Compound, Space group, System, Theory, Remark, Work function Φ [eV]
TiTa2Nb2(100) surface, No. 12, 13.4 Å thick, r2SCAN+SOC, -, 3.89
TiTaW2(010) surface, No. 44, 4.5 Å thick, DFT-LDA, -, 4.74
IrRhZnSi(110) surface, No. 216, 10.4 Å thick, r2SCAN+D3(BJ)+SOC, -, 5.06
MgNbOsGa, F-43m, "(110) surface, 11.0 Å film", HSE06 hybrid DFT, -, 4.21
beta-PtO2, Pnnm, "(110) surface, 15.9 Å film", r2SCAN meta-GGA, -, 7.02
La3Al3Si(010) surface, No. 44, 4.4 Å thick, DFT-LDA, -, 3.14
ZrAg4, -, "(001) thin film, ≈14-Å-thick layer, film plane {110} in the underlying cubic frame", HSE12+SOC, -, 3.36
V3SiC(001) surface, No. 62, 5.6 Å thick, HSE06 hybrid DFT, -, 4.20
Ti3Cu, P4/mmm, "(110) surface, 4.0 Å film", DFT-LDA, -, 4.00
Sc6RuGa2(10-10) surface, No. 189, 13.2 Å thick, HSE06 hybrid DFT, -, 3.24
Hf5Ru4Co, P4/mmm, "(110) surface, 9.1 Å film", r2SCAN+rVV10, -, 4.49
KBiTe2(10-10) surface, No. 166, 7.8 Å thick, revTPSS, -, 4.14
HfTiB4(100) surface, No. 119, 9.5 Å thick, DFT (PBEsol), -, 4.65
Mg8Bi, I4/mmm, "(100) surface, 4.9 Å film", DFT (PBEsol), -, 3.51
Y2RuIn3(10-10) surface, No. 194, 10.0 Å thick, DFT (PBEsol), -, 3.47
AgCuTl2Cl6(100) surface, No. 139, 13.7 Å thick, r2SCAN+SOC, doubtful, 6.47